## surface reaction CH₃NCH₂(ads) + O(ads) → CH₃NCH(ads) + OH(ads) on Mo(110)
rev-vdW-DF2 results
remark: this method missed its lab check; a lower path, on which other bonds change too, may exist
activation energy relative to the separately adsorbed reactants: 1.51 eV

## the reaction CCCHO* + O* → CCCO* + OH* on Ru(10-15)
optB88-vdW//rev-vdW-DF2 results
remark: the same calculation in rev-vdW-DF2 missed its lab check
activation energy relative to the separately adsorbed reactants: 1.70 eV

## reaction Ir(MeCp)(cod)* + O* → Ir(cyclo[C(CH2)CHCHCHCH])(cod)* + OH* on Ir(211), cod: 1,5-cyclooctadiene
optB88-vdW//rev-vdW-DF2 results
remark: the same calculation in rev-vdW-DF2 missed its lab check
activation energy relative to the separately adsorbed reactants: 1.56 eV

## conversion of surface-bound cyclo[CCHCH₂CHCHCHCH₂CH] to cyclo[CCCH₂CHCHCHCH₂CH] by O adatoms, with OH* as co-product, on Rh(111)
rev-vdW-DF2 results
remark: this method missed its lab check
activation energy relative to the separately adsorbed reactants: 1.32 eV

## surface reaction H₂O(ads) + F(ads) → HF(ads) + OH(ads) on W(110)
r²SCAN+rVV10//rev-vdW-DF2 results
remark: the same calculation in rev-vdW-DF2 missed its lab check; a lower minimum lies just before the saddle
activation energy relative to the separately adsorbed reactants: 0.46 eV

## Ti(NH)Cl* + H* → Ti(NH)* + HCl* step on the (100) surface of TiN with mixed N/Ti termination
r²SCAN+rVV10//rev-vdW-DF2 results
remark: the same calculation in rev-vdW-DF2 missed its lab check; the saddle is only one stage's, and another may be higher; freeing the products takes more than this barrier; a lower minimum lies just before the saddle; DFT didn't follow the whole path; a reactant or product has no intact minimum
activation energy relative to the separately adsorbed reactants: 2.61 eV